formula, symmetry, system, theory, remark, result
α-Al2O3, R-3c, "F–Hf defect pair (F(O)–Hf(Al)), charge -1, spin 1/2, about C1 symmetry, nucleus: O with 4 Al at 1.86 to 1.98 Å, 3.28 Å from the atom with the most spin", HSE06, -, isotropic ¹⁷O hyperfine coupling a -9.82 MHz; axial ¹⁷O hyperfine coupling b (A∥ = a + 2b) -1.53 MHz; quadrupole coupling eQVzz/h of ¹⁷O 2.45 MHz; field-gradient asymmetry η 0.50; net spin on the atom (in its Voronoi cell) 0.015 electrons; net s spin on the atom (in its PAW sphere) 0.001 electrons
o-HfO2, Pca21, "F–Ti defect pair (F(O)–Ti(Hf)), charge +2, spin 1/2, on the O site with 3 Hf at a mean 2.10 Å, about C1 symmetry, nucleus: O with 3 Hf at 2.05 to 2.17 Å, 2.78 Å from the atom with the most spin", HSE06, the electron may be partly the host's own, isotropic ¹⁷O hyperfine coupling a -4.11 MHz; axial ¹⁷O hyperfine coupling b (A∥ = a + 2b) -4.50 MHz; quadrupole coupling eQVzz/h of ¹⁷O 1.12 MHz; field-gradient asymmetry η 0.65; net spin on the atom (in its Voronoi cell) 0.024 electrons; net s spin on the atom (in its PAW sphere) 0.001 electrons
baddeleyite (ZrO2), -, "Sc–Y defect pair (Sc(Zr)–Y(Zr)), charge -1, spin 1/2, about C1 symmetry, nucleus: O with 1 Sc at 2.15 Å, 1 Zr at 2.18 Å and 1 Y at 2.36 Å, with the most spin", PBEsol on HSE06 geometries, this charge is never the stable one, isotropic ¹⁷O hyperfine coupling a -18.8 MHz; axial ¹⁷O hyperfine coupling b (A∥ = a + 2b) -80.8 MHz; quadrupole coupling eQVzz/h of ¹⁷O -9.61 MHz; net spin on the atom (in its Voronoi cell) 0.564 electrons